DFT-LDA gives CdHg3S2Te2 in Amm2 an E_form of -0.3 eV atom⁻¹. DFT-LDA gives CaRh3InGe in P-6m2 an E_form of -0.5 eV atom⁻¹.